Crystal  Space group  System  Theory  Remark  Result
IrAl(110)/Cl/IrAl(110) sandwich (CsCl-type IrAl, 7.9 Cl atoms per nm²)  -  stack given from the bottom upwards, close-packed rows aligned  PBEsol+SOC + Landauer transport  the same calculation in r2SCAN missed its lab check on sharp joins of pure metals; an idealized interface  RA product 10.8 fΩ m²; 1 − T̄ (T̄ = mean electron transmission probability) 76.4 %; Landauer–Büttiker conductance per unit area 0.07101 ×10¹⁵ S/m²
gaseous Si(NMe2)3(OMe)  -  name: tris(dimethylamino)(methoxy)silane  binary-encounter-Bethe (BEB) theory on Hartree-Fock orbitals with an ωB97M-V threshold  not checked against measurements  electron-impact ionization rate constant (Maxwellian EEDF, T_e = 2 eV) 7.7e-16 m³/s; electron-impact ionization rate constant (Maxwellian EEDF, T_e = 3 eV) 5.5e-15 m³/s; electron-impact ionization rate constant (Maxwellian EEDF, T_e = 5 eV) 3.5e-14 m³/s; electron-impact ionization rate constant (Maxwellian EEDF, T_e = 10 eV) 1.9e-13 m³/s
surface reaction CH₃NH₂(a) → CH₂NH₂(a) + H(a) on the N termination of ε-TaN(101̄1)  -  -  rev-vdW-DF2  not checked against measurements  reaction energy at infinite separation of the adsorbed species -0.72 eV
monoclinic HfO₂(1̄11) hydroxylated to 2.3 OH/nm² at terminal sites and 2.3 OH/nm² at bridging sites  -  HfCl4 adsorbed, supercell area of 1.31 nm²  ωB97M-V//r2SCAN+rVV10  not checked against measurements  E_ads of the molecule (negative = bound) -3.20 eV
the aqueous cleavage of the Si-O bond of SiF3-OB(OH)3⁻ (a cluster model of borosilicate glass) by water (helped by H3PO4)  -  3 further explicit waters, etchant at 1 mol/L, an alternative to the lowest path found, associative path  PBE0-D3(BJ)/SMD//B3LYP-D4  this method missed its lab check; rough, as a constrained structure stands in for a saddle  effective activation Gibbs energy at 25 °C (maximum rise above the lowest preceding minimum, reactants included) 25.4 kJ mol⁻¹
CCHCHCHC on Al-terminated Al₃Ta(110)  -  -  rev-vdW-DF2  this method missed its lab check  E_f (vs. CH₄(g), H₂(g)) 6.56 eV
Si0.5Ge0.5(100)-(2×1), with one H on each dimer atom  -  PH3 adsorbed, 1.22 nm² cell  optB88-vdW//r2SCAN+rVV10  not checked against measurements; one random arrangement of the alloy  E_ads of the molecule (negative = bound) -0.28 eV
LaIrGe₃  I4mm  crystal structure from r2SCAN  GGA-PBEsol  -  areal ballistic conductance for transport normal to the (001) plane 0.377 ×10¹⁵ S/m²; areal ballistic conductance for transport normal to the (100) plane 0.318 ×10¹⁵ S/m²; areal ballistic conductance for transport normal to the (110) plane 0.313 ×10¹⁵ S/m²; areal ballistic conductance for transport normal to the (101) plane 0.340 ×10¹⁵ S/m²; areal ballistic conductance for transport normal to the (111) plane 0.323 ×10¹⁵ S/m²
a-Al₂O₃  -  reaction Al-O + H2 → Al-H + H-O of one molecule with one Al-O bond, attack on Al bonded to 5 O, cleaving one typical 1.83 Å bond to O that links 3 Al, at 98° and 107° to that bond  transition-state theory on r2SCAN+rVV10  not checked against measurements; a learned potential made the glass; may be several orders of magnitude too high; the search is unsure in glasses with a metal; no tunnelling or back reaction  reaction rate per bond at 25 °C in equilibrium with a gas reservoir at 1 bar (log10 of the value in s⁻¹) -39.8
a-InGaZnO₄ at a low density of 4.75 g/cm³  -  O atom (of a hydroxyl; neighbours Ga at 1.82 Å (which has 4 O), In at 2.24 Å (6 O); H at 1.006 Å; 1.01 Å from the defect) at interstitial H (charge -1; as a hydroxyl; nearest metals Ga at 2.4 Å, In at 2.5 Å, In at 2.6 Å, In at 2.8 Å and Ga at 3.0 Å)  LAK ΔSCF on r2SCAN geometries  a learned potential made the glass; it may ionize in a larger cell; metals trap two of the electrons, and in HSE06 such forms are almost never as stable as charge +1; without the cell's charged background, about 0.2 eV higher per unit of positive charge  core-electron binding energy shift ΔCEBE of O 1s from the O mean in the defect-free film 0.94 eV
hydrogen interstitial close to the amorphous Al₂O₃/amorphous InGaZnO₄ interface  -  site in a-Al₂O₃ at 0.1 Å from interface no. 2, bound to 1 O in the +1 state and to 1 Ga in the -1 state  HSE06 hybrid DFT  one site in one model; shallow levels aren't counted; its depth differs with its charge  equilibrium charge state over the entire bandgap of amorphous InGaZnO₄ 1 e
solid Cu2(C10H19N2)2 (C10H19N2 has SMILES CC(C)(C)N=C1CCC(C)(C)[N-]1)  -  molecular solid crystallizing in P21/c, primitive cell containing 2 formula units  rev-vdW-DF2  -  crystal density 1.420 g/cc; lattice parameter along the unique axis 9.354 Å; wavenumber of the lowest-lying optical phonon at the Brillouin zone center 20 cm^-1